Computed values

Crystal, Case, Method, Remark, "EB(Mo 3d5/2) (EF = 0, calibrated to one experimental line) [eV]", Mo 3d5/2 core-level shift with respect to the substrate line [eV]
clean Mo(110) surface, "surface Mo atom (bonded to 10 Mo, and to S of the adsorbate; level with the adsorbate-free surface's top heavy atom) beside intact adsorbed COS, adsorbed at an areal density of 0.89/nm²", PBEsol ΔSCF on r2SCAN+rVV10 geometries, "its lab check passed, but had no case like this; partly dissociated, with a bond stretched by over 18%; at best metastable, as a reacted form is lower", 227.62, -0.27